Calculated properties

MACE-MPA-0 (machine-learned potential) predicts that the (010) surface of Sr2AgGa (Amm2) (6.8 Å film) has a surface energy of 0.49 J/m².

hybrid DFT (HSE06) predicts that a (10-10) slab of La3CoGa3Ge2 (P-62m) (6.2 Å film) (remark: doubtful: it includes the strain energy of another functional's geometry) has a surface energy of 0.95 J/m².

MACE-MPA-0 (machine-learned potential) gives a (100) slab of LaRhAsO (P4/nmm) (8.2 Å film) a surface energy of 0.88 J/m².

MACE-MPA-0 (machine-learned potential) predicts that a (100) slab of La3Cu2Sn2 (Immm) (10.9 Å film) has a surface energy of 0.90 J/m².

DFT (r2SCAN) predicts that a (11-20) slab of Li2BaSrBi2 (P-3m1) (4.9 Å film) has a surface energy of 0.55 J/m².

hybrid DFT (HSE06) predicts that a (10-10) slab of La3Rh2In3 (P-62m) (13.2 Å film) (remark: doubtful: it includes the strain energy of another functional's geometry) has a surface energy of 0.96 J/m².

HSE03 gives a (100) slab of Ag3PTe4 (Pmn21) (8.6 Å film) (remark: doubtful: it includes the strain energy of another functional's geometry) a surface energy of 0.15 J/m².

DFT (LDA) gives a (010) slab of Cr2Ag2SbS6 (C2/m) (5.4 Å film) (remark: doubtful: it includes the strain energy of another functional's geometry) a surface energy of 0.76 J/m².